First-principles data

Calculations on Hf$_5$Ru$_6$Sn(0 0 1) [Immm] (6.8 Å film) with N12 yield a DOS near E$_F$ (about ±0.2 eV) of 0.756 states/eV per atom.

With PET-MAD-S 1.6 (machine-learned potential), we obtain for RaCa$_2$Sb$_2$(10$\bar{1}$1) [P$\bar{3}$m1] (11.9 Å film) a surface energy γ of 0.43 J m⁻².

With PBEsol, we obtain for Ru$_5$Pt(11$\bar{2}$0) [P$\bar{6}$m2] (4.1 Å film) a DOS near E$_F$ (about ±0.2 eV) of 1.555 states/eV per atom.

With HSE06, we obtain for Sc3MnAl3Si2 [P-62m] (remark: not the ground state) a net magnetization of 0.31 μB per atom.

Calculations on MgZr2N3 [Pnma] with PET-MAD-S 1.6 (machine-learned potential) yield a mean atomic volume of 11.6 Å^3/atom.

Calculations on Zr$_2$PdZn$_2$(1 0 0) [P4/mbm] (10.0 Å film) with vdW-DF-C09 yield a workfunction of 3.05 eV.

With PET-MAD-S 1.6 (machine-learned potential), we obtain for ScRhAs [Pnma] a B$_0$ of 125 GPa.

Calculations on Fe$_8$Al$_2$Si(0 0 1) [C2/m] (5.3 Å film) with N12 (remark: doubtful: it includes the strain energy of another functional's geometry) yield a surface energy γ of 2.90 J m⁻².

With r2SCAN, we obtain for Ti$_2$Nb$_2$Mo$_5$ [Immm] a ρ$_{calc}$ of 8.648 g/cm^3, a mean nearest-neighbour distance of 2.718 Å, a lattice parameter along the a axis of 3.184 Å, a unit-cell parameter b of 9.570 Å, a unit-cell edge length c of 9.595 Å and an average distance from Nb to its 14 nearest neighbors of 2.969 Å.

With PBEsol, we obtain for Pt substituting for Pd in La2PdGe2 [C2/m] (1 in 6) an energy of substitution of -0.42 eV.

Calculations on Cs$_2$PdS$_2$(0 1 0) [Cmc2$_1$] (12.5 Å film) with r2SCAN yield a CBM depth below vacuum of 1.90 eV.

With r2SCAN, we obtain for a neutral Cu interstitial in Fr2AgF6 [Fm-3m] (36-atom cell) (remark: doubtful) a largest atomic spin magnetic moment of 1.199 μ_B.

Calculations on V$_{\mathrm{Mg}}$ (q = 0) (11-fold site) in Mg$_8$ScPt$_6$ [R$\bar{3}$] (30-atom cell, from the pure elements) with PBEsol yield an E$_f$ of 2.20 eV.

With r2SCAN, we obtain for Ni$_{\mathrm{Co}}$ in TiCoSi [P$\bar{6}$2m] (1 in 9) a lattice parameter along the a axis of 5.982 Å, a unit-cell edge length c of 3.700 Å, a mean dopant-site bond length (CN = 12) of 2.629 Å and a relative change in volume per atom of 0.190 %.

Calculations on V$_{\mathrm{Ga}}$ (q = 0) (site 3 of 3) in Sr$_2$PtZn$_3$Ga$_4$ [P$\bar{4}$m2] (30-atom cell) with r2SCAN yield an average outward displacement of the defect's nearest neighbors of -0.222 Å and a largest atomic shift in the host crystal of 0.694 Å.

With LDA, we obtain for Pb$_{\mathrm{Si}}$ in Pd$_5$Si [Cmcm] (1 in 6) a DOS near E$_F$ (about ±0.4 eV) of 0.755 states/eV per atom.

Calculations on Fe(0 0 1) [Fm$\bar{3}$m] (6.8 Å film) with PBEsol yield a mean nearest-neighbour distance of 2.422 Å, a film thickness t from the outermost nuclear positions of 5.781 Å and a minimum nearest-neighbour distance of 2.422 Å.

With PBEsol, we obtain for a 2D sheet of hafnium zirconium titanium sulfide HfZrTiS₆ a CBM depth below vacuum of 5.59 eV.

With PBEsol, we obtain for TiCoAl5 [P4/mmm] a DOS near E$_F$ (about ±0.4 eV) of 0.426 states/eV per atom.

With PBEsol, we obtain for S$_{\mathrm{O}}$ (site 4 of 4) in MgMn$_4$O$_8$ [C2] (1 in 16) an energy of substitution of 2.84 eV.

Calculations on Ag$_{\mathrm{In}}$ in RuIn$_2$ [P4/mmm] (1 in 16) with PET-MAD-S 1.6 (machine-learned potential) yield an energy of substitution of 0.93 eV.

With MACE-MPA-0 (machine-learned potential), we obtain for Mn$_2$IrAl(1 1 0) [F$\bar{4}$3m] (6.2 Å film) a surface energy γ of 1.92 J m⁻².

Calculations on Rb$_2$CdO$_2$(0 1 0) [Pbcn] (9.5 Å film) with TASK yield an ionisation energy of 2.48 eV.

Calculations on Nb$_2$Si(1 0 0) [I4/mcm] (12.3 Å film) with LDA (remark: doubtful: it includes the strain energy of another functional's geometry) yield a surface energy γ of 3.19 J m⁻².

Calculations on Al$_{\mathrm{Hg}}$ (site 3 of 4) in Mg$_2$Hg$_4$Se$_3$Te$_3$ [P1] (1 in 12) with PBEsol yield an energy of substitution of -0.54 eV.

Calculations on VAgGa [P4/nmm] with r2SCAN yield a lattice parameter along the a axis of 3.116 Å and a unit-cell edge length c of 9.358 Å.

Calculations on Hf$_{\mathrm{Zr}}$ in Mg$_2$ZrPt$_3$ [P4/mmm] (1 in 4) with r2SCAN yield a DOS near E$_F$ (about ±0.4 eV) of 0.487 states/eV per atom.

Calculations on the (11-20) surface of KCrSeTe [R3m] (3.9 Å film) with r2SCAN yield a mean nearest-neighbour distance of 2.710 Å, a film thickness t from the outermost nuclear positions of 2.728 Å and a minimum nearest-neighbour distance of 2.416 Å.

With r2SCAN, we obtain for ordered AlP$_{0.5}$As$_{0.5}$(1 1 0) [I$\bar{4}$2d] (7.9 Å film) a surface energy γ of 0.93 J m⁻².

With HSE06+D3(BJ), we obtain for Sb$_{\mathrm{Ti}}$ in TiSnSe$_4$ [P$\bar{3}$m1] (1 in 6) a computed occupied-unoccupied gap of 0.000 eV.

Calculations on chalcopyrite MgSnAs$_2$ with PET-OMAD-S (machine-learned potential) yield a ΔH$_f$ of -0.27 eV/atom.

With PBEsol, we obtain for Ta substituting for Zn in orthorhombic ZnSiN2 [Pna21] (1 in 8) (remark: doubtful) an energy of substitution of 3.78 eV.